| compound | space group | system | theory | remark | defect formation energy [eV] |
|---|---|---|---|---|---|
| CaLa5S8 | I-4, No. 82 | S_i⁰ center, 28-atom supercell, referenced to the pure elements | optPBE-vdW | doubtful: it includes the strain energy of another functional's geometry | 0.5 |
| ScV4Al8 | I4/mmm, No. 139 | Sc_V⁰ center, 26-atom supercell, referenced to the pure elements | DFT-r2SCAN | doubtful: the cells may be in different spin or electronic states, so their differences needn't come from the stated change | 0.5 |